First-principles data

| Formula | Space group | System | Method | Remark | Result |
|---|---|---|---|---|---|
| Ru-Al compound Ru2Al3 | I4/mmm | substitutional germanium impurity at the ruthenium site, 1 of 10 replaced | PBEsol+DMFT | - | largest lasting moment of a d shell in the paramagnet 0.084 μB; largest instantaneous moment of a d shell 1.381 μB |
| S3Se2Sn3Te | Cm | - | LDA | - | density of states within about 0.2 eV of the Fermi level 0.100 states/eV per atom |
| Fr4RbBr5 | Immm | (100) surface, 5.1 Å film | r2SCAN | - | theoretical smallest direct gap 4.506 eV |
| calcium bismuth oxide (CaBi2O4) | C2/m | (001) slab, 6.1 Å slab | LDA | doubtful: it includes the strain energy of another functional's geometry | surface energy 0.4 J/m² |
| Ag2CuSnTe4 | I-42m | (100) surface, 12.2 Å film | BEEF-vdW | - | density of states within about 0.2 eV of the Fermi level 0.432 states/eV per atom |
| Pd-Au-Sn compound Pd9AuSn2 | P4/mmm | - | rVV10 | - | density of states within about 0.4 eV of the Fermi level 0.800 states/eV per atom |
| strontium copper bismuth antimonide (Sr2Cu2BiSb) | C2/m | - | PET-OMat-S (machine-learned potential) | - | shear modulus (Hill average) 29.02 GPa; Young's modulus (Hill average) 71.36 GPa; highest zone-centre vibration of the computed cell 171.6 cm⁻¹; energy of mixing from SrCuBi and SrCuSb in the P63/mmc structure 2.631 meV/atom; Poisson's ratio (Hill average) 0.229; longitudinal speed of sound in a polycrystal 3.588 km/s |
| Zr-Bi compound Zr8Bi | I4/mmm | (001) slab, 4.2 Å slab | HSE06 | doubtful | density of states within about 0.2 eV of the Fermi level 0.676 states/eV per atom |
| Mn3Ga2Al | Cmmm | - | HISS | - | theoretical band gap 0.0 eV |
| Al4In3P4Sb3 | R3m | neutral antimony vacancy (site 2 of 3), calculated in a cell of 42 atoms | r2SCAN | - | density of states within about 0.4 eV of the Fermi level 0.098 states/eV per atom |
| Ge2Si5C5Sn2 | R3m | neutral Cu interstitial, 42-atom cell, from the pure elements | PBEsol | - | formation energy 1.0 eV |
| strontium aluminum niobium oxide (SrAlNbO5) | C2/c | neutral strontium self-interstitial, calculated in a cell of 32 atoms | r²SCAN+D3(BJ)-ATM | - | theoretical widest gap near the Fermi level 3.240 eV; theoretical gap between filled and empty levels 0.725 eV |